Simulation summary

Q: What does r2SCAN give for Zr4CO3 in P2/m?
A: The mean distance between the oxygen site and the 6 closest atoms is 2.332 Å.